DFT results

Sr5O3 [P4/nmm] / DFT-r2SCAN / total magnetic moment per atom 0.00 μB/atom
orthorhombic Cu1 Mg1 Pd1 [Amm2] / DFT-r2SCAN / total magnetic moment per atom 0.00 μB/atom